Simulation summary

crystal  symmetry  functional  remark  alloy formation energy referenced to the P63/mmc phases of titanium and aluminum [meV atom⁻¹]
TiAl  Amm2  GGA-PBEsol  doubtful: it includes the strain energy of another functional's geometry  -286.2